Simulation summary

RhRuTiZn, slab cut parallel to the (110) plane, around 8 Å in thickness by HSE06 -> calculated energy band gap 0.00 eV
Hf2La2O5Se2(101) surface (space group I4/mmm, No. 139), 12.0 Å slab by PBEsol -> electron affinity χ 2.41 eV
O5SeU (space group P21/m, No. 11), two-dimensional (2D) nanosheet, 1-layer by r2SCAN+D4 (remark: doubtful: it includes the strain energy of another functional's geometry) -> formation enthalpy -2.17 eV/atom
TiCl2 (space group R3m), sheet, 4 layers by rVV10 (remark: doubtful) -> ionisation energy 4.47 eV
Zr2Sn3S10 (space group P-3m1), Al substituting for Sn (site 2 of 2), 1 in 9 by r2SCAN+D3(BJ) -> a-axis length 3.660 angstrom, lattice parameter c 28.88 angstrom, avg. dopant–NN distance (6 neighbors) 2.447 angstrom, change in cell volume per atom -2.398 %
BiIO2Ra (space group C2/c, No. 15), S replacing O (S_{O}), 1 of 12 replaced by MS-B86bl (remark: doubtful: it includes the strain energy of another functional's geometry) -> substitution energy E_sub 2.27 eV
Hf3S4SeTe (space group Cm, No. 8), two-dimensional (2D) nanosheet, 2-layer by HSE06+D3 -> cleavage energy 0.24 J m-2
BaScP2O8 (space group P-3m1), neutral P vacancy, 36-atom cell by TM -> density of electronic states g(E) within roughly 0.4 eV on either side of the Fermi level 0.561 states/eV per atom
BiInMg2 (space group P4/mmm, No. 123), Pb replacing Bi (Pb_{Bi}), 1 of 8 replaced by r2SCAN+SOC -> density of electronic states g(E) within roughly 0.4 eV on either side of the Fermi level 0.353 states/eV per atom
Ca4Sr3, slab cut parallel to the (101) plane, t_film ≈ 9 Å, surface ∥ parent {710}_cubic by PBEsol -> electron work function 2.71 eV
In4Ga3As4Sb3 (space group Cm), neutral Sb vacancy (site 2 of 3), 42-atom cell, from the pure elements by SG4 (remark: doubtful: it includes the strain energy of another functional's geometry) -> formation energy E_f 1.20 eV
TiMo3S2Se6 (space group P3m1), Ta substituting for Mo (site 2 of 3), 1 in 12 by r2SCAN+rVV10 -> a-axis length 3.322 angstrom, lattice parameter c 25.58 angstrom, avg. dopant–NN distance (6 neighbors) 2.555 angstrom, change in cell volume per atom 0.298 %